Simulation summary

[DFT-PBEsol] anatase TiO2 co-doped with 1 In on Ti and 1 F on O sites per 16 formula units, energetically preferred among the configurations studied, mechanically free, space group No. 25 (Pmm2) (remark: not checked against measurements): wavenumber of the lowest-lying optic mode at the Brillouin-zone centre (48-atom cell, no LO–TO splitting) = 33 cm-1, ω_max(Γ) (optical modes, 48-atom cell, no LO-TO splitting) = 827 cm-1
[harmonic transition-state theory on rev-vdW-DF2] surface step Al(N(CH3)2)3* + CuI* → Al(N(CH3)2)3I* + Cu* at θ-CuAl2 (101), Al/Cu termination (remark: this method missed its lab check on barriers; the path may rise further; only an estimate, as no saddle converged): log10(kf/s⁻¹) at 200 °C, per site at unit coverages = -1.5, log10(kf/s⁻¹) at 300 °C, per site at unit coverages = 0.8, log10(kf/s⁻¹) at 400 °C, per site at unit coverages = 2.3, log₁₀(k_−1/s⁻¹), reverse step, per site with θ = 1 for each reacting adsorbate, T = 300 °C = 5.4
[DFT-r2SCAN] single Co interstitial in amorphous SiOₓ, x = 1.5, in the +2 charge state, mean over the most stable site of each cell (remark: the glass is a bond-switching model): total magnetization = 2 μB
[PBEsol (partly with r²SCAN force constants) + T-matrix and Boltzmann transport] 4H-silicon carbide, H at the C position, 4H polytype, H displaced from the quasi-cubic C site, q = -1, defect density 1e20 cm^-3, without phonon-carrier scattering, orientation-averaged (remark: the same calculation in r2SCAN missed its lab check on dopants that give free carriers; from a small supercell, whose images affect the defect strongly; rough, as a distortion around the defect is nearly unstable): lattice thermal conductivity at 300 K with defect scattering from the mass difference only = 405 W/(m·K)
[r²SCAN+rVV10] shorted MIM capacitor with a wurtzite GaN(0001) layer and SrVO3(001) electrodes (VO2 termination), abrupt single-domain model, 8 cation planes across the film, cubic perovskite SrVO3 lattice-matched to the film by strain (remark: not checked against measurements; an electrode reconstructed; sensitive to spin; a band edge is near the Fermi level in r2SCAN+rVV10, so carriers may spill into the film): out-of-plane E-field in the film (negative if depolarizing) = -8.8 MV/cm
[DFT-r2SCAN] amorphous In-Zn oxide (In:Zn = 5:1), Zn atom (bonded to 4 O; 2.55 Å from the defect) at interstitial H (charge -1; as a hydroxyl; nearest metals Zn at 2.5 Å, Zn at 2.7 Å, In at 2.8 Å, In at 2.8 Å and In at 2.9 Å) (remark: such values missed their lab check; a learned potential made the glass; it may ionize in a larger cell; metals trap two of the electrons, and in HSE06 such forms are almost never as stable as charge +1): C_Q (e²qQ/h) of ⁶⁷Zn = -21.7 MHz, asymmetry parameter of the nuclear quadrupole interaction = 0.77
[DFT-r2SCAN] amorphous phase of In-Ga-Zn-O with 3:1:1 cation stoichiometry, O atom (bonded to 2 In and 1 Ga; 2.73 Å from the defect) at an O vacancy with one H 2.7 Å away (charge -1; as H on metal; the missing O was bonded to 4 In; the metals nearest to the vacant site are In at 1.9 Å, In at 2.3 Å, In at 2.6 Å, In at 2.7 Å and In at 2.8 Å) (remark: such values missed their lab check; a learned potential made the glass; it may ionize in a larger cell; metals trap two of the electrons, and in HSE06 such forms are almost never as stable as charge +1): NQCC C_Q for ¹⁷O = 5.59 MHz, asymmetry parameter of the nuclear quadrupole interaction = 0.15
[HSE06 on r²SCAN geometries] am-Ga2O3, O atom (bonded to 3 Ga; 2.74 Å from the defect) at an O vacancy holding one H (charge +1; as H on metal; the missing O was bonded to 3 Ga; nearest metals Ga at 1.9 Å, Ga at 1.9 Å, Ga at 2.2 Å, Ga at 3.2 Å and Ga at 3.4 Å) (remark: such values missed their lab check; a learned potential made the glass): NQCC C_Q for ¹⁷O = 5.24 MHz
[LAK on r²SCAN geometries] amorphous phase of In-Ga-Zn-O with 1:4:1 cation stoichiometry, O atom (bonded to 1 In and 3 Ga; 3.50 Å from the defect) at interstitial H (charge -1; as a hydroxyl; nearest metals Ga at 2.5 Å, Ga at 2.5 Å, Ga at 2.7 Å, Ga at 2.9 Å and Zn at 2.9 Å) (remark: such values missed their lab check; a learned potential made the glass; metals trap two of the electrons, and in HSE06 such forms are almost never as stable as charge +1; includes a lasting rearrangement of the glass): NQCC C_Q for ¹⁷O = 3.48 MHz
[r²SCAN+rVV10] RuAl(110) with 4.0 F per nm² on its terrace, etch step *RuF + *F → RuF2(g) (the Ru is an adatom, and takes F from the terrace), simulation cell with a 1.00 nm² cross-section parallel to the surface (remark: not checked against measurements; r2SCAN+rVV10's magnetism here may be an artefact): activation energy Ea = 1.13 eV
[PBEsol on r²SCAN geometries] zirconium in place of an tantalum atom in amorphous Ta75Si25, avg. over sites (remark: not checked against measurements; a learned potential made the glass; only 1 site gave a value; sites were chosen for an easy hop of the host's atom): energy gained on bringing a Ta vacancy from far away to a neighbouring site = 0.40 eV, migration energy for exchange with a neighbouring Ta vacancy = 0.58 eV, difference in vacancy-mediated diffusion activation energy from Ta self-diffusion, taken as barrier difference less vacancy binding energy = -0.58 eV
[BEEF-vdW on rev-vdW-DF2 geometries] adsorbate-free monoclinic ZrO2(001) surface, ordered monolayer of the amine C4H11N (R-NH2 → RNH2*, R = butyl) (remark: not checked against measurements; the surface may rebuild to a lower form; a small difference, which magnifies errors; at one density or more, includes a rearrangement of the surface): reaction energy per additional molecule as coverage goes from 2.48 to 3.73 nm⁻² (negative if favourable) = -0.9 eV
[rev-vdW-DF2] NH2 adsorbed on Ru(0001) precovered with 6.9 CH3 per nm², 1.02 nm² cell: minimum adsorbate–surface N–Ru distance = 2.07 angstrom, adsorbate N–H bond length = 1.02 angstrom
[DFT-PBEsol] Ge/Pd(111) (single adatom): nearest-neighbor Pd distance at the saddle point of the minimum-barrier hop = 2.32 angstrom, elevation above the unadsorbed surface's outermost atom at the activated state of the easiest hop = 1.74 angstrom, Bader charge at the saddle point for the most favorable hop = 0.54 e, unsigned Hirshfeld spin moment of the adatom in the transition state for the easiest hop = 0.00 μB
[DFT-r2SCAN] amorphous ternary oxide containing gallium and zinc in a mole ratio of 1 to 2, Zn atom (bonded to 4 O; 2.45 Å from the defect) at interstitial H (charge -1; as a hydroxyl; nearest metals Zn at 2.4 Å, Zn at 2.5 Å, Zn at 2.6 Å, Zn at 2.6 Å and Ga at 3.2 Å) (remark: not checked against measurements; a learned potential made the glass; metals trap two of the electrons, and in HSE06 such forms are almost never as stable as charge +1; includes a lasting rearrangement of the glass; without the cell's charged background, about 0.2 eV higher per unit of positive charge; with the core hole its sign may differ): initial-state chemical shift of the Zn 1s binding energy from its mean in the defect-free film = 0.30 eV, Zn 1s binding energy shift in the initial-state approximation, relative to the same atom without the defect = 0.05 eV
[r²SCAN+rVV10 with HSE06 band edges + a polaron self-interaction correction] Cd1 Mg3 Te4 (P-43m, #215), P at the Te position, alloy with ordered site occupancies (remark: spin-orbit coupling matters here, and is left out; a charge may not be stable; the host's gap may be too narrow; this method missed its lab check): trap level Et − Ev (1-/0) = 0.70 eV, trap depth Ec − Et (1-/0) = 2.05 eV